DFT results

Crystal	Symmetry	Functional	Result
Li4CoGeO6	C2	r2SCAN+U	electron m* at 4° relative to [101] 7.5 m_0; conduction-band effective mass along b 26 m_0; electron m* at 3° relative to [10−1] 41 m_0
potassium mercury manganese chloride K2HgMnCl6	P-1	r2SCAN+U+rVV10	electron effective mass at 20° from the normal to the ac plane 0.46 m_0; electron m* at 9° relative to [101] 0.52 m_0; electron m* at 19° relative to [1−1−1] 0.56 m_0
Cu2Ga2Te3S	C2	r2SCAN+rVV10	effective electron mass at 20° to the a direction 0.11 m_0; conduction-band effective mass along b 0.13 m_0; effective electron mass at 20° to the ab-plane normal 0.15 m_0
YSb3O9	Cmcm	DFT-r2SCAN	conduction-band effective mass along a 0.37 m_0; m_e*[001] 0.38 m_0; conduction-band effective mass along b 0.39 m_0